ordered Al<sub>0.5</sub>Ga<sub>1.5</sub>CO (space group Fmm2)
functional: PBEsol
bulk elastic modulus: 149 GPa

CrGe4 (space group Im-3m)
functional: GAM
cell volume per atom: 19.3 Å³ per atom

Ga<sub>2</sub>NSb (space group Pmc2<sub>1</sub>), +2.4% uniaxial strain along [100], other dimensions held
functional: LDA
density of states within about 0.2 eV of the Fermi energy: 0.189 states/eV per atom

SrIn<sub>3</sub> (space group R-3m)
functional: r2SCAN
density of states within about 0.2 eV of the Fermi energy: 0.330 states/eV per atom
mean magnitude of the group velocity on the Fermi surface: 7.687 10⁵ m/s
Drude plasma energy ħω_p averaged over directions: 4.359 eV
basal-plane Drude plasma energy ħω_p: 4.459 eV
c-axis unscreened plasma energy: 4.151 eV
ρ × λ (directional average): 22.61 10⁻¹⁶ Ω m²